Simulation summary

Pt<sub>2</sub>Pd<sub>2</sub>GeSi<sub>3</sub> (Pm), Bi<sub>Si</sub> center (site 3 of 3), ε<sub>biaxial</sub> = -1.6%, strain plane (001) in the ordered-cell basis, Bi doping level 8.33% | DFT (PBEsol) | density of states N(E) averaged over approximately E<sub>F</sub> ± 0.4 eV: 0.319 states/eV per atom
Co<sub>2</sub>NiSi<sub>6</sub> (P-3m1), (11-20) surface plane, 3.8 Å slab | DFT (PBE) | workfunction: 4.69 eV